First-principles data

At the hybrid DFT (HSE06) level, a Si dangling bond (backed by two C and one N) with an added F near the nitrided SiO2/4H-SiC(11-20) interface (0.7 Å into the 4H-SiC from interface 1) (remark: one site in one model; the site was built around H, so may be tight; a lower structure may be missing; not checked against measurements) shows a binding energy (positive if bound) relative to interstitial F 6.8 Å into the 4H-SiC (Fermi level at the VBM of 4H-SiC) of 5.30 eV, a binding energy (positive if bound) relative to interstitial F 6.8 Å into the 4H-SiC (Fermi level at mid-gap of 4H-SiC) of 7.03 eV and a binding energy (positive if bound) relative to interstitial F 6.8 Å into the 4H-SiC (Fermi level at the CBM of 4H-SiC) of 5.09 eV.